DFT results

| crystal | symmetry | method | mean electron mass [electron masses] |
|---|---|---|---|
| ordered SrCaMgSbAs0.5P0.5 | Cm | r2SCAN+D3(BJ) | 0.32 |